Calculated properties

crystal  space group  theory  calculated VBM–CBM gap [eV]
Ga6AlBi7  R3m  r2SCAN+D4  0.00